{"compound": "Sr3SnBr4F4", "space_group": "P4mm", "method": "r²SCAN", "hole mass (in the ab plane) [m_e]": 0.87}